formula & symmetry & functional & theoretical band gap [eV] \\
\hline
AlB3N4 & Imm2, orthorhombic & PBE+D4 & 2.97 \\